Crystal; Symmetry; System; Method; Remark; Result
Li3 O4 Sb1; Pmn21; -; GGA-PBE; -; formation energy per atom -1.84 eV/atom
Fe2Co5Ni; P4/mmm; +2% uniaxial strain along [001]; GGA-PBEsol; -; theoretical energy gap 0.00 eV
Bi2 Te3; -; two-dimensional structure; GGA-PBE; -; theoretical lowest direct band-gap energy E_dir 1.219 eV
PtIr3Ge2Si2; Amm2; on the lattice of PtNi3Ge2Si2; r2SCAN+rVV10; -; D(E) averaged from about 0.2 eV below to about 0.2 eV above EF 0.569 states/eV per atom
Mg1 Mn6 Sn6; P6/mmm; -; r²SCAN; -; theoretical energy gap 0.00 eV
ordered NiP0.5As0.5; C2/m; biaxial ε∥ = +2.4%, (100) plane; GGA-PBE; -; D(E) averaged from about 0.2 eV below to about 0.2 eV above EF 0.486 states/eV per atom
ordered ZnS0.25Te0.75; Pmm2; -; DFT-LDA; doubtful: it includes the strain energy of another functional's geometry; formation energy per atom -0.47 eV/atom
ordered Cd0.25Hg0.75Se; P-43m; biaxial ε∥ = -1%, (001) plane; Stillinger-Weber (force field); -; "E_strain 1.249 meV/atom; avg. in-plane stress (+ = tension) -0.719 GPa"